First-principles data

the gas-phase reaction La(NHMe)3 → LaH(NHMe)2 + HN=CH2 by r2SCAN-D4//PBE0-D3(BJ) (remark: not checked against measurements; the saddle lies below the separated products) → HTS − H_reactants at 298 K, single step 130.4 kJ mol⁻¹
*BHBr2 → *BHBr + *Br over W(110) by rev-vdW-DF2 (remark: this method missed its lab check) → forward activation barrier from the adsorbed reactant 0.05 eV, ETS relative to the gas-phase reactant -2.77 eV
(O2)_i in amorphous In–Ga–Zn–O (In:Ga:Zn = 2:1:3), at a site beside a void where it rests at charge 0 as a triplet O2 molecule, with O bonded to Zn at 2.39 Å, and O bonded to Zn at 2.20 Å, Zn at 2.35 Å by HSE (remark: a learned potential made the glass; not checked against measurements, and a related check on crystals missed; one site in one model) → effective electron correlation energy (U) -0.06 eV
Pt_Te in free-standing monolayer 2H-MoTe2 by dielectric-dependent range-separated hybrid r2SCAN (remark: such values missed their lab check) → (1+/0) CTL above the VBM 0.17 eV, (1+/0) CTL below the CBM 1.74 eV, CTL (+1/0) w.r.t. vacuum -5.23 eV, (0/1-) CTL above the VBM 1.47 eV, (0/1-) CTL below the CBM 0.44 eV, CTL (0/-1) w.r.t. vacuum -3.93 eV